Calculated properties

Formula & System & Theory & Remark & Reaction energy E_rxn, non-interacting separate adsorbates [eV] \\
\hline
the reaction acac* + CH3OH* → Hacac* + CH3O* on Ru(0001) & Hacac: acetylacetone (enol), acac: acetylacetonate & RPBE//rev-vdW-DF2 & not checked against measurements & 0.02 \\
the reaction N(CH3)2* + N2H4* → HN(CH3)2* + NH2NH* on Mo(111) & - & r2SCAN+rVV10//rev-vdW-DF2 & not checked against measurements & -0.51 \\